DFT results

We ran r²SCAN on tricopper silicide (Cu3Si) (space group #12) (remark: metallic, and in good metals electrons carry most of the heat) and found that its B/G is 2.85, its longitudinal sound velocity is 5.51 km/s, its transverse elastic wave velocity vt is 2.69 km/s, its average sound speed v_avg is 3.03 km/s, its T_Debye is 397 K and its minimum phonon thermal conductivity is 1.2 W m-1 K-1.
We ran r²SCAN+rVV10 on Dy2CdS4 (space group #227) and found that its B/G is 3.05, its longitudinal sound velocity is 4.38 km/s, its transverse elastic wave velocity vt is 2.09 km/s, its average sound speed v_avg is 2.35 km/s, its T_Debye is 240 K and its minimum phonon thermal conductivity is 0.56 W m-1 K-1.
When SrZnNi(PO4)2 (space group #2) is calculated with r²SCAN+U, the B/G is 1.96, the longitudinal sound velocity is 5.95 km/s, the transverse elastic wave velocity vt is 3.28 km/s, the average sound speed v_avg is 3.66 km/s, the T_Debye is 479 K and the minimum phonon thermal conductivity is 1.3 W m-1 K-1.
When HfGa (space group Pbcm) is calculated with r²SCAN (remark: metallic, and in good metals electrons carry most of the heat), the B/G is 1.54, the longitudinal sound velocity is 4.61 km/s, the transverse elastic wave velocity vt is 2.72 km/s, the average sound speed v_avg is 3.01 km/s, the T_Debye is 341 K and the minimum phonon thermal conductivity is 0.81 W m-1 K-1.
When anti-Ruddlesden-Popper Sr4Sb2O is calculated with r²SCAN+rVV10, the B/G is 1.48, the longitudinal sound velocity is 4.25 km/s, the transverse elastic wave velocity vt is 2.53 km/s, the average sound speed v_avg is 2.80 km/s, the T_Debye is 268 K and the minimum phonon thermal conductivity is 0.53 W m-1 K-1.
We ran r²SCAN+U on Mg7Mn5O12 (space group #156) and found that its B/G is 1.64, its longitudinal sound velocity is 8.19 km/s, its transverse elastic wave velocity vt is 4.75 km/s, its average sound speed v_avg is 5.27 km/s, its T_Debye is 729 K and its minimum phonon thermal conductivity is 2.1 W m-1 K-1.
When Na2CdBr4 (space group #65) is calculated with r²SCAN+rVV10, the B/G is 1.62, the longitudinal sound velocity is 2.88 km/s, the transverse elastic wave velocity vt is 1.67 km/s, the average sound speed v_avg is 1.86 km/s, the T_Debye is 182 K and the minimum phonon thermal conductivity is 0.37 W m-1 K-1.
We ran r²SCAN on CaMgGe (space group Pnma) and found that its B/G is 1.19, its longitudinal sound velocity is 5.75 km/s, its transverse elastic wave velocity vt is 3.62 km/s, its average sound speed v_avg is 3.99 km/s, its T_Debye is 417 K and its minimum phonon thermal conductivity is 0.89 W m-1 K-1.
When Ca2Pd6Si (space group #166) is calculated with r²SCAN (remark: metallic, and in good metals electrons carry most of the heat), the B/G is 4.69, the longitudinal sound velocity is 4.39 km/s, the transverse elastic wave velocity vt is 1.79 km/s, the average sound speed v_avg is 2.02 km/s, the T_Debye is 232 K and the minimum phonon thermal conductivity is 0.66 W m-1 K-1.
We ran r²SCAN+U on CsFe(SO4)2 (space group #147) and found that its B/G is 1.27, its longitudinal sound velocity is 4.17 km/s, its transverse elastic wave velocity vt is 2.58 km/s, its average sound speed v_avg is 2.85 km/s, its T_Debye is 341 K and its minimum phonon thermal conductivity is 0.84 W m-1 K-1.
When Sc2NTe (space group #166) is calculated with r²SCAN (remark: metallic, and in good metals electrons carry most of the heat), the B/G is 1.66, the longitudinal sound velocity is 6.12 km/s, the transverse elastic wave velocity vt is 3.54 km/s, the average sound speed v_avg is 3.93 km/s, the T_Debye is 452 K and the minimum phonon thermal conductivity is 1.1 W m-1 K-1.
We ran r²SCAN+U on Mg2VO3 (space group Immm) and found that its B/G is 1.37, its longitudinal sound velocity is 8.94 km/s, its transverse elastic wave velocity vt is 5.44 km/s, its average sound speed v_avg is 6.01 km/s, its T_Debye is 843 K and its minimum phonon thermal conductivity is 2.4 W m-1 K-1.